According to RPBE//rev-vdW-DF2, CH3OH* dissociation to CH3O* + H* on N(CH3)2/Mo(321) with 3.6 N(CH3)2 species/nm² (in-plane cell area 1.11 nm²) (remark: any barrier to entering the layer is left out) has a transition-state level on the energy profile, with the gas-phase reactant as zero of 0.99 eV.
At the optB88-vdW//rev-vdW-DF2 level, the splitting of surface-bound SiH3Cl into adsorbed SiH2Cl and one hydrogen adatom on the silicon-terminated (112) face of tetragonal MoSi2 precovered with 8.1 chlorine atoms per square nanometer (in-plane cell area 1.24 nm²) (remark: the same calculation in rev-vdW-DF2 missed its lab check on clean surfaces' barriers; the layer has a lower arrangement that the search missed; the surface itself rearranges; the layer rearranges into a higher form than its reference, and a lower one may exist; may include a further rebuilding of the surface) shows a transition-state level on the energy profile, with the gas-phase reactant as zero of 1.37 eV and a change in apparent activation energy relative to the clean surface, both measured from the gas phase of 1.36 eV.
At the r2SCAN+rVV10//rev-vdW-DF2 level, the reaction CH3CH2OH* → CH2CH2OH* + H* on Rh(111) precovered with 3.0 PF3 per nm² (1.01 nm² cell) (remark: the same calculation in rev-vdW-DF2 missed its lab check on clean surfaces' barriers; any barrier to entering the layer is left out; the slab's lower magnetic state isn't used) shows a transition-state level on the energy profile, with the gas-phase reactant as zero of -0.48 eV.
At the optB88-vdW//rev-vdW-DF2 level, the SiH2I2* → SiH2I* + I* elementary reaction on Si-terminated TaSi2 ((10-12) facet) with an I precoverage of 6.5 per nm² (in-plane cell area 1.53 nm²) (remark: the same calculation in rev-vdW-DF2 missed its lab check on clean surfaces' barriers; the barrier may be far too high, as the path may not begin at the reactant's lowest pose; the layer rearranges into a higher form than its reference, and a lower one may exist; the search may have missed a lower arrangement of the layer; any barrier to entering the layer is left out) shows a transition-state level on the energy profile, with the gas-phase reactant as zero of 1.83 eV.
According to RPBE//rev-vdW-DF2, the reaction SiBrI3* → SiBrI2* + I* on Si/Ti-terminated C54-TiSi2(131) (axes a < b < c) (remark: it probably has a faster way to split; an earlier saddle may be higher; a reactant or product has no intact minimum; further bonds break past the saddle) has a transition-state level on the energy profile, with the gas-phase reactant as zero of -1.31 eV.
At the r2SCAN+rVV10//rev-vdW-DF2 level, the reaction Ru(CH2CHCHCH2)(PhEt)* → Ru(PhEt)* + CH2CHCHCH2* on Ru(0001) precovered with 7.5 CO per nm² (1.59 nm² cell, PhEt: ethylbenzene) (remark: the same calculation in rev-vdW-DF2 missed its lab check on clean surfaces' barriers; a lower path may have been missed; only an estimate, as no saddle converged) shows a transition-state level on the energy profile, with the gas-phase reactant as zero of -0.35 eV.
According to RPBE//rev-vdW-DF2, the reaction chd* → cyclo[CH2CHCHCHCHCH]* + H* on Ir(111) precovered with 1.9 hfac per nm² (1.61 nm² cell, chd: 1,3-cyclohexadiene, hfac: hexafluoroacetylacetonate) (remark: any barrier to entering the layer is left out) has a transition-state level on the energy profile, with the gas-phase reactant as zero of 0.55 eV.
At the RPBE//rev-vdW-DF2 level, the reaction Ni(EtCp)2* → Ni(EtCp)* + (EtCp)* on Al/Ni-terminated NiAl(110) precovered with 21.9 Ni per nm² (1.64 nm² cell) (remark: may include the slab's own magnetism; the program warned about an electronic state; the path may rise further; only an estimate, as no saddle converged) shows a transition-state level on the energy profile, with the gas-phase reactant as zero of 0.90 eV.
At the optB88-vdW//rev-vdW-DF2 level, SiH2I2* → SiH2I* + I* on Co/Si-terminated CoSi(100) with 2.6 acac per nm² (1.56 nm² cell, acac: acetylacetonate) (remark: the same calculation in rev-vdW-DF2 missed its lab check on clean surfaces' barriers) shows a transition-state level on the energy profile, with the gas-phase reactant as zero of -1.07 eV.
According to RPBE//rev-vdW-DF2, the dissociation of adsorbed RuH2(PF3)4 into adsorbed RuH(PF3)4 and H on the Al/Ru-terminated RuAl(110) surface (remark: an earlier saddle may be higher; further bonds break past the saddle) has a transition-state level on the energy profile, with the gas-phase reactant as zero of 0.50 eV.
At the RPBE//rev-vdW-DF2 level, the reaction Cu(iPr-amd)* → Cu* + iPr-amd* on Al-terminated θ-CuAl2(001) precovered with 2.7 CH3CH(CH2)CH3 per nm² (1.83 nm² cell, iPr-amd: N,N'-diisopropylacetamidinate) (remark: the surface itself rearranges; counts from the reactant's rearranged layer; the search may have missed a lower arrangement of the layer) shows a transition-state level on the energy profile, with the gas-phase reactant as zero of -0.81 eV and a change in apparent activation energy relative to the clean surface, both measured from the gas phase of 1.28 eV.